- ferroelectric orthorhombic HfO2, Al_Hf-F_O, charge +1, spin 1/2, on the O site with 3 Hf at a mean 2.10 Å, about C1 symmetry, nucleus: Hf with 7 O at 2.01 to 2.55 Å, 2.55 Å from the atom with the most spin: HSE (remark: a lower, rearranged state exists; the electron may be partly the host's own; the isotropic part lacks core polarization) principal ¹⁷⁷Hf hyperfine value (smallest in size) -3.68 MHz, principal ¹⁷⁷Hf hyperfine value (middle in size) -6.13 MHz, principal ¹⁷⁷Hf hyperfine value (largest in size) -6.31 MHz